Calculations on an ordered monolayer of the thiol C6H5F9S (R-SH → RS* + ½ H2, R = 1H,1H,2H,2H-perfluorohexyl) on unmodified aluminum (111) (2.9 molecules per nm², 1 per cell) with r²SCAN+rVV10 on rev-vdW-DF2 geometries (remark: this kind of calculation missed its lab check; such changes were mostly too negative; a thicker slab binds a little more weakly) yield a Φ_coated − Φ_uncoated of 0.15 eV.

Calculations on an ordered monolayer of the alcohol C18H38O (R-OH → RO* + ½ H2, R = octadecyl) on unmodified tantalum (110) (4.35 molecules per nm², 1 per cell) with r²SCAN+rVV10 on rev-vdW-DF2 geometries (remark: this kind of calculation missed its lab check; such changes were mostly too negative) yield a Φ_coated − Φ_uncoated of -2.54 eV.